* Be2SnSiAs4 (space group I-4): QSGW computed widest band gap in the vicinity of the Fermi level 1.498 eV, computed E$_{LUMO}$ − E$_{HOMO}$ 1.498 eV